freestanding HfO₂ membrane with (110) faces and 6 cation layers, derived from the tetragonal P42/nmc polymorph, indexing cell 3.6 Å × 3.6 Å × 5.2 Å, HF uptake of 1 per 26 Å² per side | r²SCAN+rVV10 (remark: not checked against measurements; it may have no barrier to the lower form; only metastable) | percentage change from bulk in the separation of cation layers 1 and 2 (labelled from the surface inwards, mean of upper and lower faces) 2.7 % | percentage change from bulk in the separation of cation layers 2 and 3 (labelled from the surface inwards, mean of upper and lower faces) -0.2 % | percentage change from bulk in the separation of cation layers 3 and 4 (labelled from the surface inwards, mean of upper and lower faces) 0.4 %
freestanding Hf₀.₅Zr₀.₅O₂ membrane with (100) faces and 8 cation layers, derived from the tetragonal P42/nmc polymorph, indices for lattice parameters 3.6, 3.6 and 5.2 Å, cation planes alternately Hf and Zr, ε_biaxial = +3%, pristine surfaces | r²SCAN+rVV10 (remark: this method missed its lab check; it may have no barrier to the lower form; only metastable) | percentage change from bulk in the separation of cation layers 1 and 2 (labelled from the surface inwards, mean of upper and lower faces) -10.8 % | percentage change from bulk in the separation of cation layers 2 and 3 (labelled from the surface inwards, mean of upper and lower faces) 2.8 % | percentage change from bulk in the separation of cation layers 3 and 4 (labelled from the surface inwards, mean of upper and lower faces) -4.1 % | percentage change from bulk in the separation of cation layers 4 and 5 (labelled from the surface inwards, mean of upper and lower faces) 4.1 %
freestanding ZrO₂ membrane with (112) faces and 8 cation layers, derived from the tetragonal P42/nmc polymorph, uncapped and unpassivated, modeled in a 1×2 cell, hkl referred to a 3.6 × 3.6 × 5.2 Å unit cell | r²SCAN+rVV10 (remark: this method missed its lab check; it may have no barrier to the lower form; only metastable) | relative change in interlayer spacing from the bulk value for cation layers 1 and 2 (layer 1 at the face with the higher vacuum level) -12.6 % | relative change in interlayer spacing from the bulk value for cation layers 2 and 3 (layer 1 at the face with the higher vacuum level) 6.3 % | relative change in interlayer spacing from the bulk value for cation layers 3 and 4 (layer 1 at the face with the higher vacuum level) -2.9 % | relative change in interlayer spacing from the bulk value for cation layers 4 and 5 (layer 1 at the face with the higher vacuum level) 3.3 % | relative change in interlayer spacing from the bulk value for cation layers 5 and 6 (layer 1 at the face with the higher vacuum level) -5.0 % | relative change in interlayer spacing from the bulk value for cation layers 6 and 7 (layer 1 at the face with the higher vacuum level) 13.2 %
a free-standing (01-12) film of 8 cation layers cut from α (corundum, R-3c) Al2O3, indexed on a 4.8 × 4.8 × 13.0 Å cell, with 1 NH3 taken up on each face per 24 Å² cell | r²SCAN+rVV10 (remark: not checked against measurements) | percentage change from bulk in the separation of cation layers 1 and 2 (labelled from the surface inwards, mean of upper and lower faces) -6.6 % | percentage change from bulk in the separation of cation layers 2 and 3 (labelled from the surface inwards, mean of upper and lower faces) 2.0 % | percentage change from bulk in the separation of cation layers 3 and 4 (labelled from the surface inwards, mean of upper and lower faces) -0.7 % | percentage change from bulk in the separation of cation layers 4 and 5 (labelled from the surface inwards, mean of upper and lower faces) 0.1 %
freestanding (111) film of cubic-phase CeO₂ (fluorite, space group Fm-3m) with a thickness of 3 cation layers, pristine surface | r²SCAN+rVV10 (remark: this method missed its lab check) | percentage change from bulk in the separation of cation layers 1 and 2 (labelled from the surface inwards, mean of upper and lower faces) -0.7 %
Pbcn TiO₂ (001) slab model (α-PbO₂ prototype, 6 cation layers, no substrate), bare slab, Miller indices for a 4.5 × 5.5 × 4.9 Å cell | r²SCAN+rVV10 (remark: this method missed its lab check) | percentage change from bulk in the separation of cation layers 1 and 2 (labelled from the surface inwards, mean of upper and lower faces) -3.2 % | percentage change from bulk in the separation of cation layers 2 and 3 (labelled from the surface inwards, mean of upper and lower faces) 2.5 % | percentage change from bulk in the separation of cation layers 3 and 4 (labelled from the surface inwards, mean of upper and lower faces) -1.6 %
free-standing wurtzite (P6_3mc) AlN(0001) slab with 4 cation layers, 2×2 cell, with 1 × (N³⁻ added on the positive face and N³⁻ taken off on the negative face) per 33 Å² cell | r²SCAN+rVV10 (remark: not checked against measurements) | cation layer 1–2 spacing change vs. bulk (layer 1 at the positive polar face) -0.3 % | cation layer 2–3 spacing change vs. bulk (layer 1 at the positive polar face) -0.1 % | cation layer 3–4 spacing change vs. bulk (layer 1 at the positive polar face) -1.0 %